Computed values

Compound	Space group	Case	Functional	Result	measured
C-doped Al17Ga19N36	-	-	VASP (PBE+U)	level above the valence edge 1.218 eV; barrier to hole capture 0.417 eV; DLTS peak temperature 588 K; luminescence energy 2.57 eV	-
BaIr	P63/mmc	-	DFT (PBE)	calculated band gap 0.00 eV	-
BN: monolayer hexagonal BN with 1 C and 1 O added, and 3 B removed, structure b1adc7	-	-	our DFT code (PBEsol)	energy from the start 2.90 eV	-
Au	Im-3m	(001) surface	r2SCAN meta-GGA	surface energy 1.13 J/m2	Au (fcc, Fm-3m): mean surface energy = 1.4 J/m² (solid surface tension)
Hf2ReAl	Fm-3m	-	a learned potential, on a structure that the potential relaxed and DFT didn't	volume by a learned potential, on a structure that it relaxed and DFT didn't 18.00 Å³ per atom; formation energy by a learned potential, on a structure that it relaxed and DFT didn't -0.365 eV per atom; energy above rivals by a learned potential, on a structure that it relaxed and DFT didn't 70 meV per atom	-
tetragonal Co5Ir3P4	P-4m2, No. 115	-	r2SCAN meta-GGA	density 11.13 g/cm³; energy above competing phases 16 meV/atom; cohesive energy 5.33 eV/atom; states at Fermi level 0.37 per eV per atom	-
cubic CaRh2Sb	Fm-3m, No. 225	-	r2SCAN meta-GGA	net magnetic moment 0.23 μB/atom	-
tetragonal PrNiSi	I41md, No. 109	-	r2SCAN meta-GGA	volume 19.8 Å³/atom	-
orthorhombic BaGdPt2	Pmn21, No. 31	-	r2SCAN meta-GGA	net magnetic moment 1.83 μB/atom	-
monoclinic Bi5VO8(AsO4)2	P2, No. 3	-	r²SCAN+rVV10	formation energy -1.55 eV/atom	-
hexagonal KZnP	P63/mmc, No. 194	-	r²SCAN+rVV10	net magnetic moment 0.00 μB/atom	-
trigonal SnSbTe	P3m1, No. 156	-	r²SCAN+rVV10	exfoliation energy 29.2 meV/Å²; exfoliation energy without the dispersion term 12.7 meV/Å²	-
rhombohedral CdBr2	R-3m, No. 166	-	r²SCAN+D4	density-of-states mass of the electrons 0.30 mₑ; electrons' least distance to the next band, among the states near their edge 0.94 eV; electron mass in the lightest direction 0.29 mₑ; electron mass in the heaviest direction 0.33 mₑ; electrons' distance to the next band at their edge 1.14 eV; density-of-states mass of the holes 11.26 mₑ	-
trigonal Ta6C2N	P-31m, No. 162	(0001) face	r2SCAN meta-GGA	surface energy 3.29 J/m2	-
tetragonal Ra2BaTiO5	P4/mmm, No. 123	-	r2SCAN meta-GGA	calculated band gap 1.67 eV	-
monoclinic SnSiS3	P21/c, No. 14	-	r²SCAN+rVV10	net magnetic moment 0.00 μB/atom	-